According to PBEsol, Ni in No. 225 ([211] tensile deformation with full transverse and shear relaxation) (remark: past the first instability in PBEsol) has a magnetic moment per 1-atom cell at 10% tensile strain of 0.63 Bohr magnetons, a magnetic moment per 1-atom cell at 12.5% tensile strain of 0.63 Bohr magnetons, a magnetic moment per 1-atom cell at 15% tensile strain of 0.63 Bohr magnetons, a magnetic moment per 1-atom cell at 17.5% tensile strain of 0.62 Bohr magnetons, a magnetic moment per 1-atom cell at 20% tensile strain of 0.62 Bohr magnetons and a magnetic moment per 1-atom cell at 22.5% tensile strain of 0.61 Bohr magnetons.